DFT-PBE predicts that SnHf2S6 [P-3m1] has a density of 4.60 g/cm³, an energy above competing phases of 1 meV/atom and a cohesive energy of 4.99 eV/atom. DFT-r2SCAN gives Be4BP [I41/amd] a density of 2.24 g/cm³, a cohesive energy of 4.27 eV/atom and a states at Fermi level of 0.008 per eV per atom. DFT-PBEsol predicts that Zn2LiBO4 [Pc] has a density of 4.73 g/cm³. DFT-r2SCAN gives LiHS [I222] a density of 1.39 g/cm³ and a cohesive energy of 3.14 eV/atom. Measurements on LiHS (P42/mmc) find a density of 1.38 g/cm³. DFT-r2SCAN gives NaLi7 [Fm-3m] a density of 0.64 g/cm³, an energy above competing phases of 24 meV/atom, a cohesive energy of 1.49 eV/atom and a states at Fermi level of 0.46 per eV per atom. rev-vdW-DF2 gives Rb2SeBr6 [Fm-3m] a density of 4.19 g/cm³ and an energy above competing phases of -84 meV/atom. DFT-r2SCAN gives Mn3GeC [Pm-3m] (no spin) a density of 7.89 g/cm³, a cohesive energy of 3.92 eV/atom and a states at Fermi level of 1.70 per eV per atom. r2SCAN+rVV10 predicts that UO2Cl2 [I4/mmm] has a density of 4.68 g/cm³ and a cohesive energy of 5.42 eV/atom. As measured, UO2Cl2 (Pnma) has a density of 5.4 g/cm³. r2SCAN+rVV10 gives Cu2IO6 [C2/m] a density of 5.50 g/cm³, an energy above competing phases of 110 meV/atom, a cohesive energy of 3.38 eV/atom and a states at Fermi level of 0.30 per eV per atom. r2SCAN+U predicts that RbCr2F6 [P21/c] has a density of 3.85 g/cm³ and an energy above competing phases of -9 meV/atom. r2SCAN+rVV10 predicts that Mo2KBr7 [Fmm2] has a density of 4.65 g/cm³, an energy above competing phases of 32 meV/atom and a cohesive energy of 3.32 eV/atom. DFT-PBE gives Sn2Ni2NbSc [I-42d] a density of 7.34 g/cm³, an energy above competing phases of -107 meV/atom and a cohesive energy of 5.03 eV/atom. r2SCAN+rVV10 gives NaF·3H2O [Imm2] a density of 1.81 g/cm³, an energy above competing phases of 31 meV/atom and a cohesive energy of 3.62 eV/atom. DFT-r2SCAN predicts that Fe2SiO4 [R3m] has a density of 4.93 g/cm³, an energy above competing phases of 77 meV/atom and a cohesive energy of 5.66 eV/atom. Experimentally, Fe2SiO4 (olivine, Pnma) has a density of 4.39 g/cm³ (298 K). DFT-r2SCAN predicts that SnRu2Ge2 [P-4c2] has a density of 9.21 g/cm³, an energy above competing phases of 22 meV/atom and a cohesive energy of 4.97 eV/atom. DFT-r2SCAN gives W3BaO9 [P6/mmm] a density of 7.52 g/cm³, a cohesive energy of 6.40 eV/atom and a states at Fermi level of 0.391 per eV per atom.